Simulation summary

Crystal & Method & Remark & Result \\
\hline
MgSe/Zn$_{0.625}$Mg$_{0.375}$Se heterojunction (substrate: InP(001)) & HSE06 + SOC & - & electron barrier from the first layer into the second -0.367 eV; hole barrier from the first layer into the second -0.633 eV; calculated first layer's gap 3.52 eV; calculated second layer's gap 2.52 eV \\
KTaO$_{3}$/SrZr$_{0.75}$Ge$_{0.25}$O$_{3}$ heterojunction (substrate: SrSnO$_{3}$(001)) & a dielectric-dependent hybrid + SOC & this method failed a lab check: barrier for electrons & electron barrier from the first layer into the second 2.13 eV \\